First-principles data

HSE06 hybrid DFT gives K3TlSe2O6 (P-3) an E_form of -1.30 eV atom⁻¹.
DFT (PBEsol) gives Ag32PdSc31 (Im-3m) a mass per unit volume of 6.69 g cm⁻³, a decomposition energy (negative if stable) of 21 meV per atom and a density of states at the Fermi energy of 0.80 per eV per atom.
r2SCAN meta-GGA gives manganese (Im-3m) an E_form of 0.00 eV atom⁻¹. In experiments on Mn (β, P4332), the formation enthalpy is 2 kJ/mol (298 K).
r2SCAN+rVV10 gives SnAg2Cs2Te4 (C222) a mass per unit volume of 5.48 g cm⁻³, a decomposition energy (negative if stable) of 46 meV per atom and an atomisation energy per atom of 2.97 eV atom⁻¹.
r2SCAN meta-GGA predicts that Zr5ZnSb2 (I4/mcm) has an elastic shear modulus of 59 GPa and a Young modulus of 152 GPa.
HSE06 (on a learned potential's structures, which DFT didn't relax again where its forces were small, with any size correction from that potential's own relaxations, and in HSE06's lattice) predicts that TaMnCa2O6 (P21/m) has a HSE06 diffusion barrier for interstitial hydrogen along the most favourable path of 0.676 eV.
r2SCAN+rVV10 predicts that In9Ir4Sc11 (Cmmm) (remark: the magnetic order is undecided) has a net spin moment of 0.03 μ_B/atom.
r2SCAN meta-GGA predicts that the (10-1) face of Ta4Cu2O11 (C2/c) has an ionisation energy of 5.11 eV.